Calculated properties

Compound & Space group & System & Method & Mean nearest-neighbour distance [angstrom] & Geometric slab thickness excluding atomic radii [angstrom] & Separation of the closest pair of atoms [angstrom] \\
\hline
ZrNbZn$_2$ & Amm2 & (010) face, thickness t = 4.7 Å & PBE & 2.610 & 3.209 & 2.450 \\
TiSe & Pnma & (001) face, thickness t = 6.2 Å & PBEsol & 2.522 & 5.092 & 2.504 \\